Simulation summary

We ran TASK on substitutional Tl on the Sn site (TlSn) in RbSnCl₃ (space group #148) (doped with 25% thallium) and found that its net spin moment of the cell is 1.013 μB and its largest spin moment on one atom is 0.324 μB.